Calculated properties

LDA run on FePtNi2(110) slab (No. 47), d_slab = 6.2 Å finished: specific surface energy = 2.25 J m-2
PBEsol run on Ta3Ge5Si (C2), (001) surface, 20.3 Å film (remark: doubtful: it includes the strain energy of another functional's geometry) finished: specific surface energy = 1.93 J m-2
PBEsol run on CoCrSi2(001) slab (No. 4), d_slab = 13.6 Å finished: specific surface energy = 2.50 J m-2
SevenNet-l3i5 (machine-learned potential) run on NaBiTe2(11-20) slab (No. 166), d_slab = 4.5 Å finished: specific surface energy = 0.16 J m-2